LDA predicts that tantalum molybdenum nitride (TaMoN) (R3m) has a theoretical energy gap of 0.00 eV.

Stillinger-Weber (force field) gives Cd5S3Se2 (R3m) a mean atomic volume of 25.9 Å3/atom.